KTlNiCl6 [P-31c]
functional: r2SCAN+U+rVV10 shifted to the HSE06 gap
refractive index at 589 nm (across c): 1.90
refractive index at 589 nm (along c): 1.83

Fe(HF2)F2 [C2/c]
functional: r2SCAN+U+rVV10 shifted to the HSE06 gap
refractive index at 589 nm (along b): 1.53
refractive index at 589 nm (at 57° from c): 1.54
refractive index at 589 nm (at 25° from a): 1.61

PbHfSi2O7 [C2]
functional: r2SCAN shifted to the HSE06 gap
refractive index at 589 nm (along c): 1.88
refractive index at 589 nm (along b): 1.93
refractive index at 589 nm (perpendicular to the bc plane): 1.96

Li3Cr2PuSe6 [C2/m]
functional: r2SCAN shifted to the HSE06 gap
refractive index at 589 nm (perpendicular to the ab plane): 2.76
refractive index at 589 nm (along a): 3.03
refractive index at 589 nm (along b): 3.25

Tl3Ac2BiS6 [C2/m]
functional: r2SCAN+rVV10 shifted to the HSE06 gap
refractive index at 589 nm (at 52° from c): 3.08
refractive index at 589 nm (along b): 3.08
refractive index at 589 nm (at 33° from a): 3.13

Na2PrErTe4 [No. 10]
functional: r2SCAN+rVV10 shifted to the HSE06 gap
refractive index at 589 nm (perpendicular to the ab plane): 2.79
refractive index at 589 nm (along b): 3.13
refractive index at 589 nm (along a): 3.14

Ac3BiSn4O14 [R-3m]
functional: r2SCAN shifted to the HSE06 gap
refractive index at 589 nm (across c): 2.10
refractive index at 589 nm (along c): 2.07

RbKNaF4 [Cmc21]
functional: r2SCAN shifted to the HSE06 gap
refractive index at 589 nm (along a): 2.50
refractive index at 589 nm (along b): 2.12
refractive index at 589 nm (along c): 1.56

Sr5Mn2N6 [No. 15]
functional: r2SCAN shifted to the HSE06 gap
refractive index at 589 nm (at 35° from c): 2.82
refractive index at 589 nm (along b): 3.01
refractive index at 589 nm (at 23° from a): 2.98

CsNpSe2 [No. 194]
functional: r2SCAN+rVV10 shifted to the HSE06 gap
refractive index at 589 nm (across c): 2.95
refractive index at 589 nm (along c): 2.38

NaBCl4 [No. 121]
functional: r2SCAN shifted to the HSE06 gap
refractive index at 589 nm (across c): 1.65
refractive index at 589 nm (along c): 1.66

Rb2CdNp2Se6 [C2/m]
functional: r2SCAN+rVV10 shifted to the HSE06 gap
refractive index at 589 nm (perpendicular to the ab plane): 2.27
refractive index at 589 nm (along a): 2.75
refractive index at 589 nm (along b): 2.76

Gd2(C3H2O6)3·6H2O [R32]
functional: r2SCAN+rVV10 shifted to the HSE06 gap
refractive index at 589 nm (across c): 1.58
refractive index at 589 nm (along c): 1.54

TiBrCl [Pmn21]
functional: r2SCAN+U+rVV10 shifted to the HSE06 gap
refractive index at 589 nm (along a): 2.04
refractive index at 589 nm (along b): 2.07
refractive index at 589 nm (along c): 1.89

C4H7CdN3O6S [No. 2]
functional: r2SCAN+rVV10 shifted to the HSE06 gap
refractive index at 589 nm (at 19° from c): 1.65
refractive index at 589 nm (at 48° from a): 1.74
refractive index at 589 nm (at 50° from a): 1.86

MnPaSbO6 [No. 163]
functional: r2SCAN+U shifted to the HSE06 gap
refractive index at 589 nm (across c): 2.10
refractive index at 589 nm (along c): 1.94

BiS2 [No. 12]
functional: r2SCAN+rVV10 shifted to the HSE06 gap
refractive index at 589 nm (nearly perpendicular to the ab plane): 3.17
refractive index at 589 nm (at 9° from a): 3.63
refractive index at 589 nm (along b): 3.83

RbSmCdCl6 [No. 163]
functional: r2SCAN+rVV10 shifted to the HSE06 gap
refractive index at 589 nm (across c): 1.71
refractive index at 589 nm (along c): 1.69

RbNaPoCl6 [No. 149]
functional: r2SCAN shifted to the HSE06 gap + SOC
refractive index at 589 nm (across c): 1.97
refractive index at 589 nm (along c): 1.96

Ba2HOAt [C2/m]
functional: r2SCAN shifted to the HSE06 gap + SOC
refractive index at 589 nm (at 21° from a): 2.06
refractive index at 589 nm (at 49° from c): 2.10
refractive index at 589 nm (along b): 2.10

NaAg5F6 [No. 12]
functional: r2SCAN shifted to the HSE06 gap
refractive index at 589 nm (at 46° from c): 1.91
refractive index at 589 nm (at 30° from a): 1.91
refractive index at 589 nm (along b): 1.93

CsCu2ICl2 [No. 11]
functional: r2SCAN+rVV10 shifted to the HSE06 gap
refractive index at 589 nm (at 47° from c): 1.95
refractive index at 589 nm (along b): 1.98
refractive index at 589 nm (at 26° from a): 2.01

SO2F2 [P41212]
functional: r2SCAN+rVV10 shifted to the HSE06 gap
refractive index at 589 nm (across c): 1.49
refractive index at 589 nm (along c): 1.43

Cu2Co3O8 [No. 2]
functional: r2SCAN+U shifted to the HSE06 gap
refractive index at 589 nm (at 27° from b): 2.87
refractive index at 589 nm (at 46° from a): 2.98
refractive index at 589 nm (at 43° from c): 3.08

Cs2CaGeI6 [No. 123]
functional: r2SCAN+rVV10 shifted to the HSE06 gap
refractive index at 589 nm (across c): 2.83
refractive index at 589 nm (along c): 2.28

α-P4S4
functional: r2SCAN+rVV10 shifted to the HSE06 gap
refractive index at 589 nm (at 23° from c): 2.59
refractive index at 589 nm (along b): 2.62
refractive index at 589 nm (at 35° from a): 2.66

Rb2Mo(IO3)6 [No. 148]
functional: r2SCAN shifted to the HSE06 gap
refractive index at 589 nm (across c): 2.13
refractive index at 589 nm (along c): 2.10

Mg2SCl2 [No. 164]
functional: r2SCAN+rVV10 shifted to the HSE06 gap
refractive index at 589 nm (across c): 1.95
refractive index at 589 nm (along c): 1.91

12R-PbI2
functional: r2SCAN shifted to the HSE06 gap + SOC
refractive index at 589 nm (across c): 3.07
refractive index at 589 nm (along c): 2.81
observed: PbI2 (P-3m1): refractive index = 2.8 (at 589 nm, in the basal plane), refractive index = 2.13 (at 589 nm, along c)

K2MgNpSe4 [No. 10]
functional: r2SCAN+rVV10 shifted to the HSE06 gap
refractive index at 589 nm (at 31° from c): 2.28
refractive index at 589 nm (along b): 2.50
refractive index at 589 nm (at 13° from a): 2.55

RbAlW2O8 [No. 164]
functional: r2SCAN shifted to the HSE06 gap
refractive index at 589 nm (across c): 1.77
refractive index at 589 nm (along c): 1.82

Bi3ScMo2O12 [No. 15]
functional: r2SCAN shifted to the HSE06 gap
refractive index at 589 nm (along b): 2.31
refractive index at 589 nm (at 18° from c): 2.36
refractive index at 589 nm (at 33° from a): 2.39